Calculated properties

According to r2SCAN+rVV10 and r2SCAN, KSnSb (No. 186) (remark: signs depend on the cell's orientation) has a piezo constant e15 of -0.06 C/m², a piezo constant e31 of -0.17 C/m² and a piezo constant e33 of 0.06 C/m².
According to r2SCAN, Ti2Sn3O10 (No. 35) has an averaged LO-phonon energy ELO of 63 meV.
According to HSE06 + SOC, n-type conduction in Ca2BiScO6 (No. 14) has a Seebeck coefficient (1e+18 cm⁻³ doping, 600 K) of -593 μV/K, a Seebeck coefficient (1e+19 cm⁻³ doping, 600 K) of -397 μV/K, a Seebeck coefficient (1e+20 cm⁻³ doping, 600 K) of -221 μV/K and a Seebeck coefficient (1e+21 cm⁻³ doping, 600 K) of -99 μV/K.
At the r2SCAN level, Ti2NiRuSb2 (No. 122) (remark: signs depend on the cell's orientation) shows a piezoelectric strain tensor component d14 of 15.3 pC/N and a piezoelectric strain tensor component d36 of 16.7 pC/N.